Computed values

La3InC in Pm-3m, (100) surface by r2SCAN (remark: on the La2C side of (100), nearest to La) => r2SCAN energy of H2 fragments coadsorbed on neighboring sites -0.92 eV